First-principles data

formula & system & method & remark & shortest distance from the molecule's H to the surface's H [Å] & net Bader charge of the adsorbed molecule [e] \\
\hline
amorphous SiO$_{2}$ with 4.1 OH per nm² plus the O-MoO$_{2}$Br* groups left by O-H* + MoO$_{2}$Br$_{2}$ → O-MoO$_{2}$Br* + HBr & H2 adsorbed, lateral cell area: 1.45 nm² & r2SCAN+rVV10 & one patch of a glass that a learned potential made; the slab has a lower form & 2.07 & 0.01 \\